1. rhombohedral Ga$_2$PAs in R3m, (11-20) slab, 9.7 Å thick film: r²SCAN calculated minimum direct band gap 1.468 eV [lab value: GaP0.5As0.5 (alloy, F-43m): smallest direct gap = 2.04 eV (polycrystal, 1e+17 carriers per cm³, 300 K, electroreflectance)]
2. hexagonal La2O3 in P-3m1, (0001) surface, 6.0 Å film: GGA-PBEsol calculated minimum direct band gap 4.027 eV [lab value: La2O3 (C-form, Ia-3): optical gap = 5.6 eV (film, onset of strong absorption, UV absorption edge)]